First-principles data

| compound | space group | theory | result |
|---|---|---|---|
| Mg₂Cd₄S₅Se | Pmm2, #25 | r2SCAN+SOC | average volume per atom 19.9 A^3/atom |
| LiClF₂ | P6₃/mmc, #194 | DFT-LDA | average volume per atom 12.4 A^3/atom |
| BaCa₂F₆ | Immm, #71 | HSE06+BSE | exciton binding energy (lowest direct state) 1.197 eV; lowest bright exciton energy 7.821 eV; refractive index at 589 nm including excitonic effects 1.548 |
| W₂S₅O | C2/m, #12 | r2SCAN meta-GGA | average volume per atom 27.0 A^3/atom |